Ir2EuSb2 (I4/mmm) | SevenNet-l3i5 (machine-learned potential) | heat of formation: -0.53 eV atom⁻¹
Mg4SnO5 (I4/mmm) | HSE06 (remark: doubtful: it includes the strain energy of another functional's geometry) | heat of formation: -2.18 eV atom⁻¹
Hg2SeTe (Cm) | PET-OMat-S (machine-learned potential) | heat of formation: -0.16 eV atom⁻¹
FeAuSb4 (P2/m) | optB88-vdW (remark: doubtful: it includes the strain energy of another functional's geometry) | heat of formation: 0.13 eV atom⁻¹
Zn2Hg2MgSe5 (I-4m2) | PET-OMAD-S (machine-learned potential) | heat of formation: -0.58 eV atom⁻¹
LuCo2In (Pmma) | PBEsol | heat of formation: -0.26 eV atom⁻¹
Ga6AsSb5 (C222) | PET-MAD-S 1.6 (machine-learned potential) | heat of formation: -0.26 eV atom⁻¹
PtGeTe (Pca21) | LDA (remark: doubtful: it includes the strain energy of another functional's geometry) | heat of formation: -0.50 eV atom⁻¹
WNb3SeTe7 (R3m) | r²SCAN+rVV10 | heat of formation: -0.44 eV atom⁻¹
Ag2Nb (Immm) | HSE06 (remark: doubtful: it includes the strain energy of another functional's geometry) | heat of formation: 0.37 eV atom⁻¹
AgAl2S3I (Cm) | r2SCAN | heat of formation: -1.00 eV atom⁻¹
Bi2ThLi2 (P-3m1) | PET-OMat-S (machine-learned potential) | heat of formation: -0.54 eV atom⁻¹
ScCuO3 (R-3c) | PBEsol | heat of formation: -1.90 eV atom⁻¹
W2TaS2Se4 (P3m1) | r²SCAN+rVV10 | heat of formation: -0.62 eV atom⁻¹
HgLiSeH (R-3m) | PET-OMat-S (machine-learned potential) | heat of formation: -0.29 eV atom⁻¹
Cu6CoNb2Ti (P4mm) | AM05 | heat of formation: 0.03 eV atom⁻¹